Al(iPr-amd)(CH3)2 adsorbed on Al/Cu-terminated θ-CuAl2(101), iPr-amd: N,N'-diisopropylacetamidinate
functional: rev-vdW-DF2
remark: this method missed its lab check
adsorption energy (negative if bound): -0.99 eV
formation energy (against Al(s), CH4(g), NH3(g) and H2(g)): 5.68 eV

luzonite Ga₀.₇₅Al₀.₂₅As, Ar interstitial defect (Arᵢ), ordered alloy, chemical potentials referenced to the elemental phases
functional: HSE
remark: a lower state may be missing; not checked against measurements
formation energy with Fermi level in mid gap: 4.81 eV
most stable charge with Fermi level in mid gap: 0.00 e
formation energy with Fermi level at valence band top (charge 0): 4.81 eV

gaseous InMe2(nPr), name: dimethyl(propyl)indium
functional: binary-encounter-Bethe (BEB) theory on G0W0 levels//ωB97X-D3(BJ)
remark: not checked against measurements
total electron-impact ionization cross section at 70 eV: 20.6 Å²
total electron-impact ionization cross section at 100 eV: 19.9 Å²
total electron-impact ionization cross section at 200 eV: 15.8 Å²
total electron-impact ionization cross section at 500 eV: 9.33 Å²
total electron-impact ionization cross section at 1000 eV: 5.68 Å²

bare Ag(111) surface, ordered monolayer of the amine C10H6F17N (R-NH2 → RNH2*, R = 1H,1H,2H,2H-perfluorodecyl), 1-molecule cell, 2.32 molecules/nm²
functional: optB88-vdW on rev-vdW-DF2 geometries
remark: not checked against measurements
reaction energy per molecule (from the uncoated surface and the gas, negative if favourable): -1.73 eV